Computed values

## FSG dielectric (SiOF) with [F] = 7 at.% (Si36F8O68), one HCl molecule, bottleneck in one glass cell, ring composition 11 Si + 11 O, center-to-nearest-atom distance 2.2 Å in the unperturbed host, shortest contact r(H···F) = 2.31 Å
rev-vdW-DF2 on r2SCAN+rVV10 geometries results
remark: not checked against measurements; the glass is a bond-switching model
barrier to permeation (highest point of the easiest path through the glass, relative to the free gas): 0.69 eV
barrier to diffusion (highest point of the easiest path through the glass, relative to the lowest site): 1.06 eV

## platinum (Fm-3m), sheared along [11-2] on (111), cell otherwise free to relax
DFT-r2SCAN results
remark: this method missed its lab check; a lower, probably false magnetic state was set aside; so low a stress is rough, and there may be a later peak; run without spin, though a magnetic state lies lower at the highest stress; sensitive to the electronic smearing
ideal shear strength (first peak of the true stress): 1.07 GPa
ratio of the ideal strength to the shear modulus: 0.024

## reaction Rh(C2H4)2(Cp)* → Rh(C2H4)(Cp)* + C2H4* on Rh(111) precovered with 10.2 O per nm², simulation cell of 1.57 nm² in the surface plane
rev-vdW-DF2 results
remark: this method missed its lab check on clean surfaces' barriers; includes a transfer of charge that depends on the cell, and is probably overstated
activation barrier from the adsorbed reactant: 0.44 eV

## (100)-oriented Si0.5Ge0.5 in the 2×1 dimer reconstruction with one chemisorbed H at every dimer atom, C atom (in C2H6Ga; bonded to 3 H and Ga; one of 2 alike) of reacted GaMe3 (split into C2H6Ga (on Ge) and CH3 (on Si)), adsorption density 0.82 nm⁻²
HSE06 ΔSCF on r2SCAN+rVV10 geometries results
remark: not checked against measurements; one random arrangement of the alloy; other products may be lower
core-level C 1s binding-energy shift (relative to C bonded to 3 H and Ga in gaseous GaMe3): -0.93 eV

## the gas-phase dissociative electron attachment e⁻ + Nb(NtBu)H3 → Nb(NtBu)H2 + H⁻
PBE0-D3(BJ)//ωB97X-D3(BJ) results
remark: not checked against measurements
thermochemical threshold energy at 0 K: 2.33 eV

## bond scission of adsorbed SiCl4 that gives SiCl3* and Cl* on cobalt (0001)
RPBE//rev-vdW-DF2 results
remark: DFT didn't follow the whole path; the reactant is unbound in this method, so this means little
activation barrier from the adsorbed reactant: 1.07 eV

## elemental silicon, Y at a substitutional site (Y_Si), charge +1, atom: Y with 8 Si at 2.69 to 3.34 Å, part of the defect
r2SCAN ΔSCF results
remark: such values missed their lab check, which had only other elements; one k-point can split like atoms by about 0.3 eV; less sure, as charge may have moved towards the hole
core-level Y 3d binding-energy shift (relative to Y on Si's site at charge -1): 0.51 eV
final-state (screening) part of the Y 3d shift (relative to Y on Si's site at charge -1): -0.06 eV

## clean Mo(110) single-crystal surface, ordered monolayer of the thiol C11H24S (R-SH → RS* + ½ H2, R = undecyl), surface density 4.77 molecules per nm², 1 in each cell
rev-vdW-DF2 results
remark: this kind of calculation missed its lab check; such changes were mostly too negative
change in work function on coating: -2.14 eV

## amorphous mixed oxide of indium, gallium and zinc in the atomic proportions 4:1:1, O atom (bonded to 4 In at 2.10 to 2.31 Å), sample 1, generated by quenching, no defect introduced
LAK on r2SCAN geometries results
remark: such values missed their lab check; a learned potential made the glass
quadrupole coupling C_Q of ¹⁷O: -1.98 MHz

## silyl-transfer reaction CrO2Cl2 + SiH4 → CrO2(SiH3)Cl + HCl in the gas phase
ωB97X-D3(BJ) results
remark: a species has a lower, rearranged form
reaction entropy at 298 K and 1 bar: 21.9 J/(mol K)
zero-point contribution to the reaction enthalpy: -3.5 kJ/mol

## amorphous InGaZnO4 (cooled at 270 K/ps), O atom (bonded to 1 In and 2 Ga at 1.83 to 2.38 Å), defect-free, quenched sample 6
DFT-r2SCAN results
remark: such values missed their lab check; a learned potential made the glass
quadrupole coupling C_Q of ¹⁷O: 5.77 MHz
field-gradient asymmetry η: 0.58

## LiPd2Sn (Fm-3m)
DFT-r2SCAN results
remark: not checked against measurements; the lattice has imaginary phonons at 295 K in one or more functionals
share of the Fermi surface area (open sheets): 79 %
share of the Fermi surface area (closed hole pockets): 21 %

## adsorbed TaF2 + adsorbed H → adsorbed TaF + adsorbed HF on Si-terminated TaSi2(10-12)
r2SCAN+rVV10//rev-vdW-DF2 results
remark: this method puts whole depositions too far uphill
reaction energy (each species adsorbed separately): 1.38 eV

## the gas-phase dissociative electron attachment e⁻ + SFCl → SF⁻ + Cl
ωB97M-V//ωB97X-D3(BJ) results
remark: not checked against measurements
thermochemical threshold energy at 0 K: 0.61 eV

## CH3CH(CH3)NH adsorbed on Si-terminated CoSi2(111)
rev-vdW-DF2 results
shortest bond from adsorbate N to surface Si: 1.80 Å
shortest bond from adsorbate N to surface Co: 2.08 Å
longest C-C bond length within the adsorbate: 1.53 Å
C-N bond length within the adsorbate: 1.49 Å

## gaseous Mn(OAc), name: (acetato)manganese
ωB97M-V//ωB97X-D3(BJ) results
Mn 4s share of the orbital emptied by vertical ionization: 76 %
O 2p share of the orbital emptied by vertical ionization: 9 %
share of the orbital emptied by vertical ionization that lies outside the free atoms' occupied shells: 12 %
root-mean-square radius of the orbital emptied by vertical ionization: 1.8 Å

## w-GaN:Sc with Sc at 4.17% of cation sites, zero stress, one Ga46Sc2N48 special quasirandom structure (SQS)
r2SCAN+rVV10 results
volume per cation site: 22.85 Å³
c/a ratio: 1.625
mean internal parameter u: 0.3774

## Mo(HF)(NH)F_ads → Mo(NH)F_ads + HF_ads on Mo2N(001) (β phase, Mo/N surface termination)
RPBE//rev-vdW-DF2 results
activation barrier from the adsorbed reactant: 0.13 eV

## gas-phase dissociative electron attachment e⁻ + CoMe(CO)2 → Co(CO)2⁻ + CH3
CCSD(T)//ωB97X-D3(BJ) results
remark: not checked against measurements; a ground state's spin is unsure
thermochemical threshold energy at 0 K: 1.12 eV

## molybdenum mononitride (Pnma), Co replacing N (Co_N), rich conditions defined by equilibrium with the elemental solids or by vacancy formation energies falling to zero, other intermetallic or compound phases disregarded
DFT-r2SCAN results
remark: not checked against measurements; the perfect host can distort, which makes this less sure
solution energy (Mo-rich, Co from bulk Co): 3.76 eV
solution energy (N-rich, Co from bulk Co): 4.79 eV

## clean (0001) facet of Ru, reaction [C2H3O2]* + TiCl4 → Cl* + [C2H3O2]TiCl3* at a full inhibitor layer of acetic acid (bound by AcOH → C2H3O2* + ½ H2; 7.6 per nm²), lateral cell area: 1.57 nm²
optB88-vdW//r2SCAN+rVV10 results
remark: not checked against measurements
transition-state energy (relative to the separated reactants): 1.22 eV

## a free-standing (0001) film of 6 cation layers cut from wurtzite (P63mc) GaN, 2×2 cell, with 3 × (Cl⁻ added on the positive face and H⁺ added on the negative face) per 35 Å² cell
one-shot HSE06 on r2SCAN+rVV10 orbitals and geometries results
remark: not checked against measurements; sensitive to the arrangement of H; the k-mesh can miss a band edge
electron affinity (from the bulk band edge, polarization's positive face): 5.36 eV
electron affinity (from the bulk band edge, polarization's negative face): 1.66 eV

## reaction cyclo[CH2CH2CHCHCH]* → CpH* + H* on Si-terminated TiSi(210) (axes b < c < a)
optB88-vdW//rev-vdW-DF2 results
remark: the same calculation in rev-vdW-DF2 missed its lab check
activation barrier from the adsorbed reactant: 0.75 eV

## Al(C2H5)3F adsorbate on RuAl(100), Al-terminated
rev-vdW-DF2 results
remark: this method missed its lab check; some starts fell apart, so it may be short-lived
formation energy (against Al(s), CH4(g), HF(g) and H2(g)): 0.63 eV

## amorphous oxide of In and Ga in the atomic ratio 1:1, Ga atom (bonded to 5 O at 1.82 to 2.17 Å), sample 2, generated by quenching, no defect introduced
r2SCAN with semicore states results
remark: such values missed their lab check; a learned potential made the glass
quadrupole coupling C_Q of ⁷¹Ga: -13.9 MHz

## clean InP(110), C atom (bonded to H and 2 C) of intact adsorbed acetylacetone (enol), adsorption density 0.68 nm⁻²
r2SCAN on r2SCAN+rVV10 geometries results
Bader charge of C (ground state): 0.08 e

## second transition state in the aqueous cleavage of the Ge-H bond of GeH(SiH3)F-H (a cluster model of SiGe) by HF, 3 further explicit waters, etchant at 1 mol/L, associative path; at this point: Ge-H breaks and 2 H transfers
B3LYP-D4/C-PCM results
Ge-H distance (bond to the leaving group): 1.804 Å
magnitude of the imaginary frequency: 992 cm-1

## gas-phase dissociation Hf(SMe)4 → Hf(SMe)3 + SMe
B2GP-PLYP-D3(BJ)//ωB97X-D3(BJ) results
remark: not checked against measurements
bond dissociation energy at 0 K: 4.14 eV

## amorphous mixed oxide of indium, gallium and zinc in the atomic proportions 5:1:6, In atom (bonded to 5 O at 2.09 to 2.48 Å), sample 4, generated by quenching, no defect introduced
HSE06 on r2SCAN geometries results
remark: such values missed their lab check, which had only other elements; a learned potential made the glass
quadrupole coupling C_Q of ¹¹⁵In: 213 MHz

## a shorted capacitor of tetragonal (P42/nmc) Hf0.5Zr0.5O2 (100) between W(110) electrodes, 8 cation planes thick, ordered alloy, clamped to the polar phase's lattice, pseudocubic indices, fourfold axis in the plane along the polar phase's long axis, bcc W strained to fit the film, abrupt single-domain model
r2SCAN+rVV10 results
remark: not checked against measurements
lower principal strain of the electrode to fit the film (positive if tensile): 0.3 %
higher principal strain of the electrode to fit the film (positive if tensile): 2.1 %

## bond scission of adsorbed CCHCHCCCH2CC that gives CCHCHCCCHCC* and H* on iridium (211)
r2SCAN+rVV10//rev-vdW-DF2 results
remark: not checked against measurements
reaction energy (each species adsorbed separately): -0.09 eV

## zirconium(IV) silicate (I41/amd), Zr vacancy (V_Zr), charge -3, spin 1/2, about Cs symmetry, nucleus: Zr with 8 O at 2.13 to 2.28 Å, 4.59 Å from the atom with the most spin
DFT-HSE06 results
remark: this charge is never the stable one; the state is in doubt; the isotropic part is numerically unsure by about 3 MHz; the isotropic part lacks core polarization
principal ⁹¹Zr hyperfine value (smallest in size): 0.85 MHz
principal ⁹¹Zr hyperfine value (middle in size): 0.90 MHz
principal ⁹¹Zr hyperfine value (largest in size): 0.95 MHz